First-principles data

compound	case	theory	force pulling the SiH2 back (at 153.81 fs) [eV/Å]	force pulling the SiH2 back (at 197.81 fs) [eV/Å]
H-passivated Si₀.₅Ge₀.₅(100)-2×1 (one H on every dimer atom) after an uptake of 0.8 HCl/nm²	recoil ejection of SiH2 from the surface, single trajectory, recoil energy 6.202 eV, whole SiH₂ group kicked along the outward surface normal, 2 Si–Si bonds to the surface, group's Si atom 1.84 Å below the topmost atom, 1.22 nm² cell, 0 K	r2SCAN molecular dynamics	0.06	0.03